HSE06 run on monoclinic C17H12N2O3 in Cc, no. 9 finished: calculated band gap = 3.0 eV
r2SCAN+rVV10 run on monoclinic La4Bi2PSe in P2/m, no. 10 finished: calculated band gap = 0.0 eV
HSE06 run on trigonal barium manganese niobate (Ba3MnNb2O9) in P-3m1, no. 164 finished: calculated band gap = 2.9 eV
HSE06 run on monoclinic C7H16N8O4S2 in C2, no. 5 finished: calculated band gap = 4.3 eV
r2SCAN run on GdPu2H8 in Immm finished: calculated band gap = 0.0 eV
HSE06 run on rhombohedral tantalum vanadium molybdenum selenide Ta3VMoSe10 in R3m, no. 160 finished: calculated band gap = 0.0 eV
HSE06 run on monoclinic NaCaMn2(HPO4)2(PO4) in C2/c, no. 15 finished: calculated band gap = 5.3 eV
HSE06 run on Rb2PbSn2Se4 in C2/m finished: calculated band gap = 1.1 eV
r2SCAN run on monoclinic Ti4Nb2Bi intermetallic in C2, no. 5 finished: calculated band gap = 0.0 eV
r2SCAN run on orthorhombic magnesium platinum silicide Mg8Pt2Si in Immm, no. 71 finished: calculated band gap = 0.0 eV
r2SCAN+rVV10 run on orthorhombic SnICl in Pnma, no. 62 finished: calculated band gap = 2.7 eV
r2SCAN run on orthorhombic ruthenium iridium copper boride RuIr3Cu2B3 in Amm2, no. 38 finished: calculated band gap = 0.0 eV
HSE06 run on monoclinic C15H22O in P21, no. 4 finished: calculated band gap = 4.7 eV
GW (G0W0 from r2SCAN) run on tetragonal manganese aluminum telluride MnAl2Te4 in I-42m, no. 121 finished: calculated band gap = 2.4 eV
HSE06 run on rhombohedral lithium plutonium zirconium selenide Li4Pu3ZrSe8 in R-3m, no. 166 finished: calculated band gap = 0.0 eV
HSE06 run on KNa2Ni2O4 in P21/c finished: calculated band gap = 2.2 eV
GW (G0W0 from r2SCAN) run on monoclinic magnesium zirconium oxide Mg2ZrO4 in C2/m, no. 12 finished: calculated band gap = 6.6 eV
HSE06 run on monoclinic PmHoO2Te in P21/m, no. 11 (remark: 4f levels left out) finished: calculated band gap = 2.5 eV
HSE06 run on zeta-dimanganese nitride finished: calculated band gap = 0.0 eV
r2SCAN run on orthorhombic tantalum tungsten silicide Ta2WSi6 in C222, no. 21 finished: calculated band gap = 0.0 eV
HSE06 run on cubic ruthenium zinc germanide Ru2ZnGe in Fm-3m, no. 225 finished: calculated band gap = 0.0 eV
r2SCAN run on orthorhombic Mg5RhAu2 intermetallic in Pbam, no. 55 finished: calculated band gap = 0.0 eV
r2SCAN+U run on triclinic sodium lithium nickel oxide Na2LiNi3O6 in P-1, no. 2 finished: calculated band gap = 0.7 eV
HSE06 run on tetragonal potassium tetrafluorochlorate(III) (KClF4) in I4/mcm, no. 140 finished: calculated band gap = 5.5 eV